| formula | symmetry | theory | result |
|---|---|---|---|
| MgPd5Ag4 | P4/mmm | r²SCAN | volume-normalised absorption cross-section of a small spherical particle in water over 400–700 nm 22 μm²/μm³; volume-normalised absorption cross-section of a small spherical particle in water over 700–1350 nm 5.6 μm²/μm³ |
| Rb2UCl4F2 | C2/m | r2SCAN+U | E above hull 11 meV per atom; calculated density 3.95 g/cm³ |
| YRh4Sn3 | R-3m | r²SCAN | electric field gradient V_zz at Y -3.45 ×10²¹ V/m²; electric field gradient asymmetry η at the yttrium nucleus 0.00 |
| Zr4NS5 | C2/m | r²SCAN | L* 72; colour parameter a* 4; colour coordinate b* 9; CIELAB chroma C* 10 |
| LaAu4Al8Si | P4mm | r²SCAN | shear modulus μ 52.3 GPa; Young's modulus 136 GPa; Poisson's ratio (μ) 0.30; calculated density 7.41 g/cm³; inverse volume compressibility 112 GPa; universal anisotropy index A^U 0.21 |
| CoNi2 | Immm | r²SCAN | volume-normalised absorption cross-section of a small spherical particle in water over 400–700 nm 12 μm²/μm³; volume-normalised absorption cross-section of a small spherical particle in water over 700–1350 nm 3.4 μm²/μm³ |
| TiPd5Ag2 | I4/mmm | r²SCAN | density of states at the Fermi energy 0.39 per eV per atom |
| Y2NS | R-3m | r²SCAN | spectral reflectance R(λ) at 450 nm 9 %; spectral reflectance R(λ) at 550 nm 25 %; spectral reflectance R(λ) at 633 nm 50 %; spectral reflectance R(λ) at 650 nm 52 % |